First-principles data

Sc3InAl3N7 (Cm, monoclinic), V_N^0 (site 1 of 7), relative to the pure elements, supercell of 42 atoms by SevenNet-l3i5+D3(BJ) (machine-learned potential) -> defect formation enthalpy ΔHf 3.06 eV
Ti2IrRhNi2Al2 (P-4m2, tetragonal), Ti_Al^0, relative to the pure elements, supercell of 32 atoms by r2SCAN+rVV10 -> defect formation enthalpy ΔHf 0.95 eV
Sc4As3Se (Cmmm, orthorhombic), V_As^0 (site 1 of 2), relative to the pure elements, supercell of 32 atoms by DFT-PBEsol -> defect formation enthalpy ΔHf 3.41 eV
IrIn2O6 (Pnnm, orthorhombic), V_O^0 (next to 1 Ir), relative to the pure elements, supercell of 36 atoms by DFT-PBEsol -> defect formation enthalpy ΔHf 1.96 eV
Sc6As3SeS2 (C2/m, monoclinic), V_Sc^0 (next to 3 As and 3 S), relative to the pure elements, supercell of 36 atoms by DFT-HSE06 (remark: doubtful: it includes the strain energy of another functional's geometry) -> defect formation enthalpy ΔHf 2.08 eV
In3Ga3AlSb7 (Cm, monoclinic), H_i^0, relative to the pure elements, supercell of 42 atoms by DFT-HSE06 -> defect formation enthalpy ΔHf 1.40 eV
cubic perovskite SrFeO3 (Pm-3m), neutral O vacancy, 35-atom cell, from the pure elements by DFT-HSE06 (remark: doubtful: it includes the strain energy of another functional's geometry) -> defect formation enthalpy ΔHf -0.24 eV
RuIr2Co (I-4m2, tetragonal), V_Co^0, relative to the pure elements, supercell of 32 atoms by DFT-PBEsol (remark: doubtful: the cells may be in different spin or electronic states, so their differences needn't come from the stated change) -> defect formation enthalpy ΔHf 2.05 eV
TaRhZn2 (P4mm, tetragonal), Zn_Rh^0, relative to the pure elements, supercell of 32 atoms by PET-MAD-S 1.6 (machine-learned potential) -> defect formation enthalpy ΔHf 0.96 eV
InAlB2P4 (Pmm2, orthorhombic), Al_P^0 (site 2 of 3), relative to the pure elements, supercell of 32 atoms by DFT-r2SCAN -> defect formation enthalpy ΔHf 1.33 eV
Ni4AgAl5 (P4/mmm, tetragonal), V_Ag^0, relative to the pure elements, supercell of 40 atoms by DFT-HSE06 (remark: doubtful: it includes the strain energy of another functional's geometry) -> defect formation enthalpy ΔHf 0.59 eV
InGa4AsSb4 (Cm, monoclinic), As_i^0, relative to the pure elements, supercell of 30 atoms by GAM (remark: doubtful: it includes the strain energy of another functional's geometry) -> defect formation enthalpy ΔHf 3.42 eV